compound & symmetry & system & functional & remark & ⁶⁹Ga isotropic hyperfine coupling [MHz] & axial hyperfine coupling constant b of ⁶⁹Ga (with A∥ = a + 2b) [MHz] \\
\hline
wurtzite GaN & P6$_3$mc & complex of Mn replacing Ga and F replacing N (MnGa–FN), charge -1, spin 5/2, about C1 symmetry, nucleus: Ga with 4 N at 1.92 to 1.95 Å, 3.24 Å from the atom with the most spin & hybrid DFT (HSE06) & the isotropic part lacks core polarization & 10.1 & 0.70 \\